rVV10+SOC gives MgIrCuGa in F-43m an elastic stiffness constant C44 of 71.79 GPa and a Poisson's ratio (Voigt–Reuss–Hill average) of 0.413.
HSE06 gives MgAg2SiSe4 in I-42m (-3% uniaxial strain along [001]) (remark: without LO-TO splitting) an ω_max(Γ) of 416 cm^-1.